Simulation summary

clean (111) facet of Pt, reaction MoO2Cl2 → MoO2Cl* + Cl* at a full inhibitor layer of bis(dimethylamino)dimethylsilane (bound by SiMe2(NMe2)2 → SiC6H17N2* + ½ H2; 1.2 per nm²), 1.67 nm² cell, gas at 10 Pa; transition-state theory on r²SCAN+rVV10 (remark: not checked against measurements; from a constrained structure, not a true saddle; with estimated vibrations); common logarithm of the rate coefficient for the reverse process (per second) at 400 °C 11.5; log10 of the forward turnover frequency in s⁻¹ at 400 °C, neglecting the reverse reaction 4.2
polar orthorhombic HfO₂ [Pca2₁], nearest-neighbor V_O–V_O pair, charge -1, spin 1/2, on the O site with 4 Hf at a mean 2.18 Å and the O site with 4 Hf at a mean 2.18 Å, about C1 symmetry, nucleus: Hf with 6 O at 2.09 to 2.33 Å, 3.39 Å from the atom with the most spin; r²SCAN on HSE06 geometries (remark: this charge is never the stable one; the electron may be partly the host's own); local spin population from Voronoi analysis 0.088 electrons
antipolar orthorhombic (Pbca) Hf0.5Zr0.5O2 with Sr on 6.25% of the cation sites and compensating vacancies on 3.12% of the O sites, stress-free, one quasi-random Hf15Zr15Sr2O62 cell; r2SCAN meta-GGA (remark: not checked against measurements); E − E_Pca2_1 -19.6 meV per formula unit
zinc-blende BP, Ga_B, neutral, 1e20 defects/cm³; PBEsol (partly with r²SCAN force constants) + T-matrix and Boltzmann transport (remark: the same calculation in r2SCAN missed its lab check); κL (300 K, defect mass perturbation only) 179 W/m-K; κ_lat at 300 K with the defect modeled as a pure force-constant perturbation 315 W/m-K
melt-quenched amorphous InGaZnO₄ (quench rate 270 K/ps), In atom (bonded to 5 O; to 6 O without the defect; 2.65 Å from the defect) at an O vacancy holding one H (charge -1; as H on metal; the missing O was bonded to 2 In and 2 Zn; nearest metals Zn at 1.7 Å, Zn at 1.9 Å, In at 2.7 Å, In at 2.7 Å and Ga at 3.2 Å); HSE06 on r²SCAN geometries (remark: such values missed their lab check, which had only other elements; a learned potential made the glass; metals trap two of the electrons, and in HSE06 such forms are almost never as stable as charge +1; includes a lasting rearrangement of the glass); QCC C_Q for In-115 355 MHz
hexagonal ZnO [P6₃mc], 1/6⟨20-23⟩ partial dislocation, Burgers vector 1/6⟨2-203⟩, line along ⟨11-20⟩, fault plane (0001), lowest core structure found, dipole array with cores 13 Å apart; r2SCAN meta-GGA (remark: the same calculation in HSE06 missed its lab check); E_HOMO − E_VBM(bulk) over both dislocation cores, with bulk Eg = 1.26 eV 0.87 eV; energy of the lowest empty state with respect to the top of the bulk valence band, taken over both cores, at a bulk energy gap of 1.26 eV 1.09 eV
Si(100)-(2×1) surface with all dimers doubly occupied by F (one per dimer atom), one impact of a neutral 25 eV Ar atom, incident along the normal, aimed at a point 0.1 Å from the highest atom, which is F, on a line that passes 0.11 Å from F 1.5 Å above the top and 0.60 Å from Si at the top, slab at 0 K; r2SCAN meta-GGA (remark: not checked against measurements; one trajectory, not a mean); ΔE from the pre-impact slab and free projectile to the relaxed slab and everything that left it, at rest 3.11 eV
BuOH adsorbed on amorphous Si3N4 with 4.3 NH2 and 4.3 NH per nm², coverage 0.86 per nm², intact; r²SCAN+rVV10 (remark: one small patch, and a learned potential made the glass; the surface is metastable, as it has a lower form); d_min(H···N) for O-H···N hydrogen bonds donated by the adsorbate 1.90 Å; largest change in O-H bond length on adsorption 0.028 Å; maximum adsorption-induced C–C bond length change 0.010 Å
a 5-layer stack of WSe2 in AbA BcB AbA CaC AbA stacking, sites lettered from the bottom, anions in capitals; r²SCAN+rVV10 (remark: not checked against measurements); layer-layer binding energy per vdW interface 21.88 meV Å⁻²
amorphous Ga-Zn oxide (Ga:Zn = 2:1), Ga atom (neighbours O at 1.87, 1.87 and 1.87 Å; nearest metal Ga at 2.75 Å; 4.92 Å from the defect) with the most spin in its sphere at an O vacancy (charge +1; the missing O was bonded to 3 Ga; nearest metals Ga at 1.5 Å, Ga at 2.2 Å, Ga at 2.6 Å, Zn at 3.3 Å and Ga at 3.3 Å); LAK on r²SCAN geometries (remark: a learned potential made the glass; this form is never the stable one in HSE06); local s spin magnetization inside the PAW sphere 0.081 electrons; on-site p spin magnetisation within the PAW radius 0.095 electrons; local d spin magnetization in the PAW sphere 0.011 electrons
4H-SiC [P63mc], interstitial O, in its lowest form at each charge; r2SCAN meta-GGA (remark: not checked against measurements); V_rel (q = 0) 10.0 Å^3; biaxial strain coefficient of the formation energy, (001) plane, tensile strain positive, charge state q = 0 -53 meV/%; dE_f/dε for uniaxial stress ∥ [100] (ε > 0 in tension, q = 0, min. over orientations) -37 meV/%; strain sensitivity of the defect formation energy under [100] uniaxial tensile stress, signed maximum over orientations (q = 0) 10 meV/%
gas-phase reaction AlMe2(NEtMe) → AlHMe2 + MeN=CHMe; ωB97M(2)//PBE0-D3(BJ) (remark: not checked against measurements); ΔH_298K for the reaction 167.5 kJ mol⁻¹